{"compound": "PdYGe2", "space_group": "R-3m", "method": "DFT-r2SCAN", "ħω_p [eV]": 4.34, "r.m.s. Fermi speed [×10⁵ m/s]": 6.95, "λ × ρ0 [×10⁻¹⁶ Ω m²]": 19.5, "min. plasma freq. [eV]": 4.25, "largest intraband plasma frequency [eV]": 4.51, "resistivity scaling figure of merit ρλ for the best axis [×10⁻¹⁶ Ω m²]": 18.9}